Calculated properties

- orthorhombic PBr5 [#57], neutral V_P defect, 48-atom cell, Br-rich: DFT-PBEsol E_form -0.5 eV
- orthorhombic In3GaSe3S [#26]: r2SCAN-L CBM effective mass 0.15 m0
- rhombohedral SrTlSCl [#160], neutral V_S defect, 28-atom cell: HSEsol calculated maximum bandgap in the neighbourhood of the Fermi energy 1.993 eV, calculated gap between the highest occupied and lowest unoccupied levels 1.272 eV
- 1T-VS2, C_S defect, 1 in 18: rVV10 DOS within ~0.4 eV of E_F 0.598 states/eV per atom, spin polarization around the Fermi energy 19.83 %, net spin magnetisation per cell 4.392 μB, largest local spin magnetic moment μ_spin 0.676 μB